Compound; Space group; Case; Theory; Remark; Formation energy (EF = Eg/2) [eV]
rutile SnO2; -; Ga_Sn center, in the growth regime where the defect forms most readily; r2SCAN with HSE06 band edges; further charges may be stable; 1.63
sillimanite (Al2SiO5); Pnma; Al vacancy, site 4a at 0 0 0, in the growth that favours it most; r2SCAN with HSE06 band edges; -; 3.65
niobium sulfide NbS4; C2/c, No. 15; Br_S center, Wyckoff position 8f (0.01, 0.15, 0.02), at the chemical potential limit most favorable to the defect; r2SCAN+rVV10 with HSE06 band edges; further charges may be stable; 1.14
barium magnesium molybdenum oxide Ba2MgMoO6; Fm-3m, No. 225; Li_Mg center, in the growth regime where the defect forms most readily; r2SCAN with HSE06 band edges; -; -0.11